cubic cadmium telluride, tin-on-cadmium substitution, charge +2, atom: Te with 1 Sn at 2.81 Å and 3 Cd at 2.96 Å, 2.8 Å from the defect by r2SCAN ΔSCF (remark: such values missed their lab check, which had only other elements) → ΔBE(Te 3d) vs. defect-free bulk 1.05 eV, Te 3d BE shift due to initial-state effects, relative to the perfect lattice 1.18 eV, core-hole screening component of the tellurium 3d XPS chemical shift vs. the defect-free crystal -0.13 eV